{"formula": "tetragonal Co4 Sc5 Sn1 (110)", "sg": "P4/mmm", "case": "8.7 Å film", "xc": "PBEsol", "mean nearest-neighbour distance [Å]": 2.596, "z_max − z_min of the slab's atomic positions [Å]": 6.708, "smallest interatomic separation [Å]": 2.448}
{"formula": "Y3IrNi2Al3", "sg": "P-62m", "case": "(10-10) surface, 6.0 Å film", "xc": "r2SCAN", "DOS near EF (about ±0.2 eV) [states/eV per atom]": 0.697}
{"formula": "V7Ru", "sg": "I4/mmm", "xc": "PBEsol", "calculated energy gap [eV]": 0.00}
{"formula": "tetragonal Cr8 Mo1", "sg": "I4/mmm", "xc": "v2-sregTM", "DOS near EF (about ±0.2 eV) [states/eV per atom]": 0.667}
{"formula": "TiAl3-type Pd₃In", "case": "lutetium-for-palladium substitution (site 1 of 2), 6.67% Lu", "xc": "r2SCAN", "DOS near EF (about ±0.4 eV) [states/eV per atom]": 0.348}
{"formula": "monoclinic Bi1 C4 Y8", "sg": "C2/m", "case": "neutral carbon monovacancy (site 2 of 2), 26-atom cell, from the pure elements", "xc": "HSE06", "remark": "doubtful: it includes the strain energy of another functional's geometry", "formation energy E_f [eV]": 1.46}
{"formula": "monoclinic Cu1 In3 (010)", "sg": "P2₁/m", "case": "15.8 Å film", "xc": "HSEsol", "E_vac − EF [eV]": 4.18}
{"formula": "IrGa2", "sg": "P-62m", "case": "(10-10) surface, 12.3 Å film", "xc": "r2SCAN", "specific surface energy [J/m²]": 1.40}
{"formula": "cubic Cl6 Fr2 Mo1", "sg": "Fm-3m", "case": "neutral francium monovacancy, 36-atom cell, from the pure elements", "xc": "r2SCAN+D3(BJ)", "remark": "doubtful: the cells may differ in a second way, such as a distortion that only some of them made, so their differences needn't come from the stated change", "formation energy E_f [eV]": 4.50}
{"formula": "rhombohedral I6 In2 Rb1 Y1", "sg": "R3", "case": "neutral interstitial yttrium, 30-atom cell", "xc": "r2SCAN", "total spin moment per cell [μB]": 0.998, "maximum local spin moment [μB]": 0.294}
{"formula": "GdNi4In", "sg": "F-43m", "xc": "AM05+U", "DOS near EF (about ±0.4 eV) [states/eV per atom]": 0.763, "near-EF spin polarization [%]": 6.54, "maximum local spin moment [μB]": 6.921}
{"formula": "tetragonal Au4 Ba2 Mg1 Si3", "sg": "P-4m2", "case": "aluminum-for-silicon substitution (4-fold site), 1 in 12", "xc": "SevenNet-l3i5 (machine-learned potential)", "substitution energy [eV]": -0.36}
{"formula": "rhombohedral Hg1 I2 Mg1", "sg": "R-3m", "xc": "HSE06", "E_f [eV/atom]": -0.94}
{"formula": "orthorhombic Nb2 Ta1", "sg": "Cmmm", "case": "neutral tantalum antisite on the niobium site (next to 8 Nb), 24-atom cell", "xc": "r2SCAN", "DOS near EF (about ±0.4 eV) [states/eV per atom]": 1.336}
{"formula": "monoclinic Be1 Te2 Zn1 (010)", "sg": "Cm", "case": "10.3 Å film", "xc": "WC", "E_vac − E_VBM [eV]": 5.26}
{"formula": "monoclinic F7 Sr1 Ta1 (010)", "sg": "P2₁/m", "case": "14.4 Å film", "xc": "PBEsol", "calculated minimum direct band gap [eV]": 5.392}